Calculated properties

Compound	System	Functional	Remark	Result
rubidium iodide (RbI)	neutral V_I defect, rock-salt, q=0, unpaired electrons: 1	CCSD(T) embedded in RPA+	this method missed its lab check	defect formation energy (DFE) w.r.t. one half of a free I2 molecule 4.24 eV
germanium dioxide (GeO2)	neutral V_O defect, rutile, q=0	CCSD(T) embedded in RPA+	this method missed its lab check	defect formation energy (DFE) w.r.t. one half of a free O2 molecule 5.48 eV
zirconium silicate (ZrSiO4)	neutral V_O defect, zircon-type, q=0	CCSD(T) embedded in RPA+	this method missed its lab check	defect formation energy (DFE) w.r.t. one half of a free O2 molecule 6.41 eV
sodium chloride (NaCl)	neutral V_Cl defect, q=0, unpaired electrons: 1	DFT (r2SCAN)	this method missed its lab check	defect formation energy (DFE) w.r.t. one half of a free Cl2 molecule 4.97 eV
potassium chloride (KCl)	Schottky defect	RPA+ on HSE06's orbitals	-	energy of formation as dissociated, fully charged defects 2.46 eV
gallium oxide (Ga2O3)	neutral V_O defect (on the site with bonds of Ga 1.84, Ga 1.84, Ga 1.94 Å), β-phase, q=0	DFT (r2SCAN)	this method missed its lab check	defect formation energy (DFE) w.r.t. one half of a free O2 molecule 4.34 eV
NaI	neutral I vacancy, rock-salt, charge 0, unpaired electrons: 1	RPA+ on r²SCAN's orbitals	this method missed its lab check	defect formation energy (DFE) w.r.t. one half of a free I2 molecule 4.17 eV
lithium chloride (LiCl)	neutral V_Cl defect, rock-salt, q=0, unpaired electrons: 1	DFT (r2SCAN)	this method missed its lab check	defect formation energy (DFE) w.r.t. one half of a free Cl2 molecule 5.03 eV
potassium fluoride (KF)	neutral V_F defect, rock-salt, q=0, unpaired electrons: 1	RPA+ on r²SCAN's orbitals	not checked against measurements	defect formation energy (DFE) w.r.t. one half of a free F2 molecule 6.61 eV
yttrium oxyfluoride (YOF)	neutral V_O defect, rhombohedral, q=0	RPA+ on HSE06's orbitals	this method missed its lab check	defect formation energy (DFE) w.r.t. one half of a free O2 molecule 7.32 eV